Simulation summary

| crystal | system | theory | remark | average polar displacement of Sr along a [Å] | b component of the average Sr polar displacement [Å] | mean polar off-centring of strontium along the c axis [Å] |
|---|---|---|---|---|---|---|
| NaCl-type SrO–BaO superlattice with (110) orientation | period of 1 + 1 cation planes, relaxed to zero stress, P4mm symmetry, axes apc ≤ bpc | r²SCAN+rVV10 | not checked against measurements; functionals disagree on how polar it is | 0.000 | 0.000 | 0.030 |